* NbWSSe3 in P3m1: r²SCAN+D3(BJ) lattice constant a 3.347 angstrom, lattice parameter c 12.75 angstrom, theoretical density 7.326 g/cm^3, ⟨dNN⟩ 2.519 angstrom, minimum first-shell coordination distance d_min of Nb 2.458 angstrom, longest Nb bond length in the first coordination shell 2.588 angstrom
* LaYGaIn in F-43m: r²SCAN+D3(BJ) heat of formation -0.62 eV/atom
* 4H-ZnS, P = 5 GPa: HSE calculated energy gap 3.62 eV [experimental value: ZnS (4H, P63mc) at ambient pressure: band gap 3.85 eV]
* SnAgZn2Pd4 in P4/mmm, #123: r²SCAN calculated energy gap 0.00 eV
* hexagonal Li3Sb in P6_3/mmc, #194: GGA-PBEsol (remark: without LO-TO splitting) highest phonon wavenumber at q = 0 (without LO–TO splitting) 424 cm⁻¹
* Hf2N in R-3m: GGA-PBEsol (ρλ)_c 7.909 10⁻¹⁶ Ω m², structural energy difference relative to the P-3m1 form 62.60 meV/atom
* LiHSe in Ama2, #40: RS-DDH calculated direct band gap 4.545 eV
* PdPtNi2GeSi in P4mm: HSE near-Fermi-level density of states (DOS, window half-width ≈ 0.2 eV) 0.114 states/eV per atom, isotropic shear modulus μ (Hill approximation) 75.87 GPa, E_VRH 202.7 GPa, second-order elastic constant C11 265.7 GPa, second-order elastic constant C12 176.6 GPa, second-order elastic constant C13 153.3 GPa